gas-phase dissociative electron attachment e⁻ + Fe(CO)4(OH2) → Fe(CO)3(OH2)⁻ (as loosely held pieces) + CO; ωB97M-V//ωB97X-D3(BJ) (remark: not checked against measurements; the double hybrid and the other functionals disagree; a ground state's spin is unsure); 0 K thermochemical threshold energy: -0.07 eV
amorphous InGaZnO4 with a surface OH density of 6.9 nm⁻², Zr atom (bonded to 4 Cl, and to 2 O of the surface) of intact adsorbed ZrCl4, coverage 0.86 per nm²; HSE06 ΔSCF on r2SCAN+rVV10 geometries (remark: its lab check passed, but had no case like this; one small patch, and a learned potential made the glass; the surface is metastable, as it has a lower form; its calibration, in a metal, may not carry over; a bond of the surface opens; less sure for a transition metal in a compound); Zr 3d5/2 binding energy (referenced to the vacuum level of the adsorbate-free surface, calibrated to one measured line): 186.55 eV